a-SiOₓ (x = 1.75, Si40O70 model), one HF molecule, at one cell's lowest site, centred 2.61 Å from the nearest atom of the undisturbed glass, closest contact H to O 1.67 Å; rev-vdW-DF2 on r2SCAN+rVV10 geometries (remark: not checked against measurements; the glass is a bond-switching model); solution energy (from the free gas, negative if bound) -0.57 eV
RuTi (Pm-3m, No. 221), point defect Ca_Ti, rich limits set by the pure elements or spontaneous vacancies, ignoring other compounds; r²SCAN (remark: not checked against measurements; may not be converged with the cell's size); solution energy (Ru-rich, Ca from bulk Ca) 1.30 eV; solution energy (Ti-rich, Ca from bulk Ca) 3.00 eV
niobium mononitride (P-6m2, No. 187), point defect Ga_N; PBEsol on r2SCAN geometries (remark: not checked against measurements); solution energy (against bulk Ga and N2) 7.68 eV
RuAl (Pm-3m), In on Ru's site; RPBE on r2SCAN geometries (remark: not checked against measurements); solution energy (against bulk In and bulk Ru) 1.24 eV
Ti2CN (I41/amd), Mn on the C site, an ordered alloy; r²SCAN (remark: not checked against measurements); solution energy (against bulk Mn and diamond) 6.39 eV
titanium mononitride (Fm-3m, No. 225), point defect Be_N; RPBE on r2SCAN geometries (remark: not checked against measurements); solution energy (against bulk Be and N2) 4.25 eV
amorphous TiSi2O6, one NH3 molecule, at one cell's lowest site, centred 2.42 Å from the nearest atom of the undisturbed glass, closest contact H to O 2.17 Å; r2SCAN on r2SCAN+rVV10 geometries (remark: not checked against measurements; a learned potential made the glass; bonds of the glass change); solution energy (from the free gas, negative if bound) -1.01 eV
zirconium diboride (P6/mmm, No. 191), point defect Ta_Zr, rich limits set by the pure elements or spontaneous vacancies, ignoring other compounds; RPBE on r2SCAN geometries (remark: not checked against measurements; may not be converged with the cell's size); solution energy (Zr-rich, Ta from bulk Ta) 0.90 eV; solution energy (B-rich, Ta from bulk Ta) -2.09 eV
AlMo3 (Pm-3n, No. 223), point defect Os_Al; optB86b-vdW on r2SCAN geometries (remark: not checked against measurements); solution energy (against bulk Os and bulk Al) 1.50 eV
Ni3Al (Pm-3m), interstitial S, most stable site, S next to 6 Ni, S taken from H2S with release of H2; RPBE on rescaled r2SCAN geometries (remark: not checked against measurements; run without spin, though r2SCAN would give the crystal moments); solution energy (without zero-point energy) 1.46 eV; solution energy (with zero-point energy from r2SCAN) 1.42 eV
extra Pt atom in OSG (SiCOH) in which one quarter of the bridges are CH2, charge +1, Fermi level at mid-gap, mean over cells' lowest sites; r2SCAN+rVV10 on r2SCAN geometries (remark: not checked against measurements; the glass is a bond-switching model); solution energy (against bulk Pt) 4.26 eV; solution energy (against a free Pt atom) -1.85 eV
RuO2 (P42/mnm), interstitial S, most stable site, S next to 3 O, host Ru displaced off the lattice sites, S taken from H2S with release of H2; PBEsol on rescaled r2SCAN geometries (remark: not checked against measurements; run without spin, though r2SCAN would give the crystal moments); solution energy (without zero-point energy) 3.97 eV; solution energy (with zero-point energy from r2SCAN) 3.95 eV
tantalum hemicarbide (P-3m1, No. 164), point defect Au_i; PBEsol on r2SCAN geometries (remark: not checked against measurements); solution energy (against bulk Au) 6.55 eV
rhodium aluminide (Pm-3m, No. 221), point defect Fe_Rh; RPBE on r2SCAN geometries (remark: not checked against measurements); solution energy (against bulk Fe and bulk Rh) 1.34 eV
dimolybdenum carbide (Pbcn, No. 60), fluorine trapped by the molybdenum vacancy, F next to 3 Mo and 1 C, including the vacancy's formation, F taken from F2 gas, removed Mo referred to the pure element; RPBE on rescaled r2SCAN geometries (remark: not checked against measurements); solution energy (without zero-point energy) 1.18 eV; solution energy (with zero-point energy from r2SCAN) 1.21 eV
interstitially incorporated In in amorphous W39Si23N38, relaxed from the largest voids, mean over sites; RPBE on r2SCAN geometries (remark: not checked against measurements; a learned potential made the glass); solution energy (against bulk In) 1.02 eV